Calculated properties

At the DD-PBE0 on HSE06 geometries level, S_O–Cuᵢ in baddeleyite-type hafnium oxide (charge +2, spin 1/2, on the O site with 3 Hf at a mean 2.08 Å, about C1 symmetry, nucleus: Cu with 3 O at 1.91 to 1.95 Å, 1 S at 2.25 Å and 2 Hf at 2.60 to 2.61 Å, part of the defect and with the most spin) (remark: not checked against measurements) shows a C_Q(⁶³Cu) of 10.3 MHz. According to HSE06 hybrid DFT, Cu_Mg in rock salt magnesium oxide (charge +1, spin 1, about Oh symmetry, nucleus: Cu with 6 O at 2.03 Å, part of the defect and with the most spin) (remark: not checked against measurements) has a C_Q(⁶³Cu) of 0.00 MHz. At the HSE06 hybrid DFT level, Cu_Ge in diamond-cubic germanium (at the measured lattice, charge -1, spin 1, about C3v symmetry, nucleus: Cu with 4 Ge at 2.31 to 2.35 Å, part of the defect and with the most spin) (remark: not checked against measurements; the ground state is unsure; probably depends on the cell's size; sensitive to the k-mesh; rough, as it's sensitive to the k-mesh) shows a C_Q(⁶³Cu) of 33.1 MHz and a η_EFG of 0.00. At the r2SCAN on HSE06 geometries level, Cu on B's site in BN (F-43m) (charge 0, spin 1, about C2v symmetry, nucleus: Cu with 4 N at 1.79 to 1.82 Å, part of the defect and with the most spin) (remark: not checked against measurements) shows a C_Q(⁶³Cu) of -77.7 MHz.